Computed values

Within HISS, BaSrSbI [R3m] is found to have a bulk modulus of 22 GPa.

intermetallic BaPdSn2 [R-3m] was studied in MACE-MPA-0 (machine-learned potential), where its bulk modulus equals 41 GPa.

Within PET-OMat-S (machine-learned potential), In4Al2PSb5 [P3m1] is found to have a bulk modulus of 42 GPa.

Within PBEsol, Al3As2Sb [Imm2] is found to have a bulk modulus of 65 GPa.

Within PBEsol, Zn3InAlSe5S [R3] is found to have a bulk modulus of 46 GPa.

stannite copper cadmium tin sulfide was studied in PBEsol, where its bulk modulus equals 75 GPa.

BaMgLa2O5 [Immm] was studied in PBEsol, where its bulk modulus equals 116 GPa.

Within PBEsol, intermetallic LiLuZn [P-62m] is found to have a bulk modulus of 49 GPa.

Within PET-OMAD-S (machine-learned potential), the sodium rubidium bismuth sulfide NaRbBi2S4 [C2] is found to have a bulk modulus of 20 GPa.

Within PBEsol, the tin mercury selenide Sn5HgSe6 [C2/m] is found to have a bulk modulus of 57 GPa.

intermetallic MgTi2Ta [Cmmm] was studied in PET-MAD-S 1.6 (machine-learned potential) (remark: doubtful: it relaxed to a cell whose proportions differ from the given one's by over 8%), where its bulk modulus equals 90 GPa.

CdHg2S2Se [Cmc2_1] was studied in PBEsol, where its bulk modulus equals 57 GPa.